Q: What does hybrid DFT (HSE06) give for ScInS2(11-20) surface (R-3m, No. 166) (d_slab = 7.4 Å)?
A: The computed VBM–CBM gap is 1.69 eV.

Task: estimate the hybrid DFT (HSE06) result for Sr2CeO4 (Pbam).
Answer: heat of formation -3.21 eV atom⁻¹

Task: estimate the DFT (LDA) result for neutral antisite Te on the Sb sublattice in Y2SbTe (R-3m, No. 166) (28-atom supercell, referenced to the pure elements) (remark: doubtful: it includes the strain energy of another functional's geometry).
Answer: defect formation enthalpy ΔHf -0.30 eV

Task: estimate the DFT-PBEsol result for a Li-for-Cu substitution in IrRhCuSi (F-43m, No. 216) (sublattice concentration 1/8).
Answer: electronic density of states near the Fermi level (within about 0.4 eV) 0.414 states/eV per atom

Q: What does r²SCAN-L give for a neutral F vacancy defect (next to 1 Ag) in SrAg2BiF8 (P-1, No. 2) (36-atom supercell, referenced to the pure elements) (remark: doubtful: it includes the strain energy of another functional's geometry)?
A: The defect formation enthalpy ΔHf is 1.82 eV.

Task: estimate the r²SCAN+SOC result for ScAgZnAl(110) surface (F-43m, No. 216) (d_slab = 6.8 Å).
Answer: E_vac − EF 4.19 eV

Q: What does DFT (r2SCAN) give for Sn5Si7 (Pmm2, No. 25)?
A: The a-axis length is 4.158 Å, the unit-cell edge length b is 4.160 Å and the c-axis lattice parameter is 17.89 Å.

Q: What does DFT-PBEsol give for the (100) surface of LaPd5Ag2 (I4/mmm) (10.4 Å film)?
A: The E_vac − EF is 4.27 eV.

Q: What does hybrid DFT (HSE06) give for Mn6Rh5Pd (Cmmm)?
A: The magnetization M is 2.37 Bohr magnetons per atom.

Q: What does PBEsol+DMFT give for VFeP (Pnma, No. 62)?
A: The largest paramagnetic-state d-shell local moment at long times is 0.241 Bohr magnetons, the largest instantaneous d-shell magnetic moment is 1.862 Bohr magnetons and the mass enhancement m*/m is 1.337.

Q: What does PET-OMat-S (machine-learned potential) give for the (100) surface of YVO3 (Pnma) (8.4 Å film)?
A: The surface formation energy is 1.32 J m-2.

Task: estimate the MS-PBEl result for an Ag-for-Cr substitution in CrIr3 (Pm-3m, No. 221) (sublattice concentration 1/8).
Answer: electronic density of states near the Fermi level (within about 0.4 eV) 0.789 states/eV per atom, spin polarisation of the electronic states near the Fermi level 19.87 %, net μ_spin per cell 8.057 Bohr magnetons and largest on-site spin moment 2.144 Bohr magnetons